Calculated properties

Pd12CuSn3 [P4/mmm, #123] by r2SCAN => near-Fermi-level density of states (DOS, window half-width ≈ 0.4 eV) 0.650 states/eV per atom
Zr2PdCu3In2 [P-4m2, #115], Zn-for-In substitution, 1 in 8 by HSEsol => near-Fermi-level density of states (DOS, window half-width ≈ 0.4 eV) 0.223 states/eV per atom
Hf3Ta4NbC8 [Cm, #8], P-for-C substitution (site 2 of 8), 1 in 24 by r2SCAN => near-Fermi-level density of states (DOS, window half-width ≈ 0.4 eV) 0.273 states/eV per atom
YZrCu4Si4 [P4/mmm, #123], Fe-for-Cu substitution, 25% Fe by MS-B86bl => near-Fermi-level density of states (DOS, window half-width ≈ 0.4 eV) 0.338 states/eV per atom, near-EF spin polarization -3.40 %, total magnetic moment per cell 1.45 Bohr magnetons, highest spin moment of any atom 1.560 Bohr magnetons
Sr5Tl3 [Fmmm], neutral Tl vacancy (site 1 of 3), 32-atom cell by r²SCAN+SOC => near-Fermi-level density of states (DOS, window half-width ≈ 0.4 eV) 0.933 states/eV per atom
BaAg2Al2 [P4/nmm, #129], neutral O interstitial defect, 30-atom cell by r2SCAN => near-Fermi-level density of states (DOS, window half-width ≈ 0.4 eV) 0.471 states/eV per atom
Ti3NbN4 [Pm-3m, #221], Zr-for-Ti substitution, 1 in 12 by AM05 => near-Fermi-level density of states (DOS, window half-width ≈ 0.4 eV) 0.431 states/eV per atom
Y6Se2S3 [P-1, #2], neutral antisite Se on the Y sublattice (next to 3 S and 3 Se), 33-atom cell by r²SCAN+D3(BJ) => near-Fermi-level density of states (DOS, window half-width ≈ 0.4 eV) 0.547 states/eV per atom
Cs2UBr6 [Fm-3m, #225] by PBEsol+U (remark: doubtful) => near-Fermi-level density of states (DOS, window half-width ≈ 0.4 eV) 0.468 states/eV per atom, near-EF spin polarization 100 %
TaMn2Si [Fm-3m, #225], neutral vacant Si site, 32-atom cell by HISS => near-Fermi-level density of states (DOS, window half-width ≈ 0.4 eV) 0.271 states/eV per atom, near-EF spin polarization -23.75 %, total magnetic moment per cell 18.39 Bohr magnetons, highest spin moment of any atom 3.275 Bohr magnetons
Ba2Ti6O13 [C2/m, #12] by vdW-DF-cx => near-Fermi-level density of states (DOS, window half-width ≈ 0.4 eV) 0.312 states/eV per atom
YPd3AuB [P6/mmm, #191], Hf-for-Y substitution (18-fold site), 1 in 6 by r2SCAN => near-Fermi-level density of states (DOS, window half-width ≈ 0.4 eV) 0.405 states/eV per atom